DFT results

pristine cobalt (0001) substrate, Ge atom (bonded to 4 Co of the surface) of reacted GeCl4 (split into Ge (on Co) and 4 × Cl (on Co)), adsorbate coverage of 1.19 per nm² / r²SCAN ΔSCF on r²SCAN+rVV10 geometries (remark: not checked against measurements; a 3p hole stands in for the 3d one; other products may be lower) / XPS chemical shift of Ge 3d5/2 vs. Ge bonded to 4 Cl in GeCl4(g) (adsorbate-free surface work function added): -5.97 eV / initial-state Ge 3d5/2 binding energy shift (vs. Ge bound to 4 Cl in gaseous GeCl4, work function of the adsorbate-free surface added): -2.49 eV / final-state (FS) term of the Ge 3d5/2 CLS (ref. Ge bound to 4 Cl in GeCl4 gas, adsorbate-free surface WF added): -3.48 eV